Simulation summary

La2CuSbS5 (Pnma) by r²SCAN+rVV10 => mass per unit volume 5.23 g/cm³, energy above the lowest-energy combination of other phases 54 meV per atom, cohesive energy E<sub>c</sub> 4.94 eV atom⁻¹
ScBiTeO<sub>6</sub> (P-31c) by r2SCAN => mass per unit volume 6.52 g/cm³, energy above the lowest-energy combination of other phases 24 meV per atom, cohesive energy E<sub>c</sub> 4.80 eV atom⁻¹
SnBi<sub>2</sub>S<sub>4</sub> (R-3m) by r²SCAN+rVV10 => mass per unit volume 6.09 g/cm³, energy above the lowest-energy combination of other phases 49 meV per atom, cohesive energy E<sub>c</sub> 3.40 eV atom⁻¹
CdRh<sub>2</sub>Zr (Fm-3m) by HSE06 => mass per unit volume 10.28 g/cm³, energy above the lowest-energy combination of other phases -69 meV per atom
Sn<sub>4</sub>As<sub>2</sub>Te (R-3m) by r2SCAN => mass per unit volume 6.50 g/cm³, energy above the lowest-energy combination of other phases 40 meV per atom, DOS(E<sub>F</sub>) 0.22 per eV per atom
TaNb8O (Immm) by r2SCAN => mass per unit volume 9.24 g/cm³, cohesive energy E<sub>c</sub> 6.65 eV atom⁻¹, DOS(E<sub>F</sub>) 0.791 per eV per atom
BiNbO4 (C2/c) by r2SCAN => mass per unit volume 7.69 g/cm³, energy above the lowest-energy combination of other phases 18 meV per atom, cohesive energy E<sub>c</sub> 5.63 eV atom⁻¹ [lab value: BiNbO4 (phase not stated): density = 7.297 g/cm³ (from XRD lattice parameters)]
Lu4HfTi3O14 (Cm) by r²SCAN+U => mass per unit volume 7.93 g/cm³, energy above the lowest-energy combination of other phases 24 meV per atom
NbV3O6 (R3) by r²SCAN+U => mass per unit volume 5.29 g/cm³, energy above the lowest-energy combination of other phases -6 meV per atom
NaBC (P6<sub>3</sub>/mmc) by r2SCAN => mass per unit volume 2.68 g/cm³, energy above the lowest-energy combination of other phases 24 meV per atom, cohesive energy E<sub>c</sub> 5.08 eV atom⁻¹
niggliite (SnPt) by r²SCAN+rVV10 => mass per unit volume 12.95 g/cm³, energy above the lowest-energy combination of other phases -83 meV per atom, cohesive energy E<sub>c</sub> 5.35 eV atom⁻¹, DOS(E<sub>F</sub>) 0.34 per eV per atom [lab value: density = 13.18 g/cm³ (niggliite, nickeline group)]
hafnium oxide (HfO<sub>2</sub>) (Pbca) by r2SCAN => mass per unit volume 10.09 g/cm³, energy above the lowest-energy combination of other phases 10 meV per atom, cohesive energy E<sub>c</sub> 7.81 eV atom⁻¹ [lab value: HfO2 (phase not stated): density = 10.108 g/cm³ (X-ray diffraction), cohesive energy = 7.815 eV per atom (heats of formation)]